formula & space group & system & functional & result \\
\hline
mercury zinc tin phosphide (HgZn₂Sn₃P₆) & #115 & biaxially strained by -2% in the (110) plane & PET-MAD-S 1.6 (machine-learned potential) & energy relative to the unstrained cell 5.891 meV/atom; mean in-plane stress, positive in tension -1.990 GPa \\
BaSrHfTiO6 & Pmmm & -2% uniaxial strain along [001] & MACE-MPA-0+D3(BJ) (machine-learned potential) & energy relative to the unstrained cell 4.562 meV/atom; uniaxial stress, positive in tension -5.545 GPa \\
Ti₃C₂Ge & #194 & biaxially strained by +1.6% in the (0001) plane, cell otherwise fixed & PET-OMAD-S (machine-learned potential) & energy relative to the unstrained cell 7.889 meV/atom; mean in-plane stress, positive in tension 6.366 GPa \\
gallium aluminum phosphide (GaAlP₂) & #115 & biaxially strained by +2% in the (001) plane & DFT-PBE & energy relative to the unstrained cell 6.456 meV/atom; mean in-plane stress, positive in tension 2.464 GPa \\
Si2CGe & I-42d & -1.5% biaxial strain in the (100) plane & PET-OMat-S (machine-learned potential) & energy relative to the unstrained cell 5.265 meV/atom; mean in-plane stress, positive in tension -3.775 GPa \\
InGaPSb & R3m & +2.25% uniaxial strain along [0001], other dimensions held & SevenNet-l3i5 (machine-learned potential) & energy relative to the unstrained cell 3.577 meV/atom; uniaxial stress, positive in tension 1.783 GPa \\
3R-MoSSe & - & +3% [112̄0] uniaxial strain & SevenNet-l3i5+D3(BJ) (machine-learned potential) & energy relative to the unstrained cell 6.206 meV/atom; uniaxial stress, positive in tension 3.562 GPa \\
Zn-Ga compound Zn₃Ga & #71 & biaxially strained by +1% in the (001) plane & MACE-MPA-0 (machine-learned potential) & energy relative to the unstrained cell 0.607 meV/atom; mean in-plane stress, positive in tension 0.553 GPa \\
alpha-Ti & #194 & biaxially strained by +0.8% in the (0001) plane & PET-MAD-S 1.6 (machine-learned potential) & energy relative to the unstrained cell 1.425 meV/atom; mean in-plane stress, positive in tension 1.633 GPa \\
GeSi₇ & #25 & [100], [010] shear strain component = +3% & AM05 & energy relative to the unstrained cell 2.672 meV/atom; shear stress 1.399 GPa \\
W3MoSe8 & Pmm2 & +1.5% uniaxial strain along [010] & PET-OMat-S+D3(BJ) (machine-learned potential) & energy relative to the unstrained cell 0.729 meV/atom; uniaxial stress, positive in tension 0.744 GPa \\
hafnium zirconium titanium oxide (HfZr₂TiO₈) & #121 & +1.5% [100] uniaxial strain & SevenNet-l3i5+D3(BJ) (machine-learned potential) & energy relative to the unstrained cell 2.079 meV/atom; uniaxial stress, positive in tension 4.060 GPa \\